perovskite CaMnO₃ (Pnma, orthorhombic)
functional: PBEsol
remark: not the ground state
largest spin moment on one atom: 2.382 μB
experiment: ordered moment = 2.75 μB (orthorhombic perovskite, for Mn)

Sn2SSe (Amm2)
functional: r2SCAN+rVV10
volume: 25.3 Å³ per atom

CaFe₂PAs (I4mm, tetragonal), (100) slab, 3.8 Å thick film
functional: PBE
remark: doubtful
density of states within about 0.2 eV of the Fermi level: 1.297 states/eV per atom

C15 MgZn2 (Fd-3m), neutral Zn vacancy, 24-atom cell, Mg-rich
functional: PET-OMat-S (machine-learned potential)
formation energy: 0.17 eV